First-principles data

| compound | symmetry | functional | theoretical min. direct gap [eV] |
|---|---|---|---|
| monoclinic C5H8Te3 | C2/c | evGW0@r²SCAN | 2.471 |
| La4PdO7 | C2/m | r²SCAN0 | 3.545 |